First-principles data

We ran PBEsol on Sc3Rh2PdGa3 (space group #189) and found that its lowest zone-center optical phonon frequency (negative if imaginary) is 88.62 cm-1.
We ran r2SCAN on Ru substituting for V in Ta2VO6 (space group P42/mnm) (1 in 4) (remark: not the ground state) and found that its computed largest energy gap near the Fermi level is 0.271 eV and its computed gap between the highest occupied and lowest unoccupied levels is 0.271 eV.
We ran HSE06 on the neutral Ir vacancy in ordered Hf0.5Ti0.5IrCoZn (space group #115) (32-atom supercell, referenced to the pure elements) (remark: doubtful: it includes the strain energy of another functional's geometry) and found that its ΔE_f is 2.91 eV.
We ran r2SCAN on a free-standing 2D crystal of ordered W0.5Mo0.5TeS0.5Se0.5 (remark: doubtful) and found that its CBM depth below vacuum is 3.86 eV.
We ran r²SCAN+SOC on a Sb-for-Si substitution in Zr3Pd4Ge2Si2 (space group #12) (site fraction 1/6) (remark: doubtful: it includes the strain energy of another functional's geometry) and found that its ΔE_sub is 1.11 eV.
We ran HSE12 on a Li2CaAg2P2(10-11) slab (space group #166) (10.9 Å thick layer) (remark: doubtful: this k-mesh is coarse for a metal) and found that its CBM depth below vacuum is 2.76 eV.
We ran r²SCAN-L on Pd7SeTe8 (space group #12) (intermediate pair configuration) and found that its electronic density of states near the Fermi level (within about 0.4 eV) is 0.560 states/eV per atom.
We ran r2SCAN on the neutral B interstitial in YRhAu2 (space group #123) (32-atom supercell, referenced to the pure elements) and found that its ΔE_f is 1.10 eV.
We ran HSE06 on a (110) film of MgAuIn (about 9 Å thick, with Hg for the outermost Au) and found that its computed band gap is 0.00 eV.
We ran HSE06 on ZrTiCSe (space group #187) and found that its electronic density of states near the Fermi level (within about 0.4 eV) is 0.223 states/eV per atom.
When MoNiAs (space group P-62m) is calculated with r2SCAN, the unit-cell edge length a is 5.980 Å and the unit cell dimension c is 3.882 Å.
When Sc4CrCuC4 (space group #8) is calculated with r2SCAN, the ΔE_f is -0.44 eV/atom.